Calculated properties

We ran RPBE//rev-vdW-DF2 on HCOOH* decomposition to COOH* and H* on the (111) face of rhodium carrying 1.3 acetylacetonate groups per square nanometer (1.57 nm² cell, acac: acetylacetonate) and found that its activation barrier from the adsorbed reactant is 0.69 eV and its reverse activation barrier from the separately adsorbed products is 1.33 eV.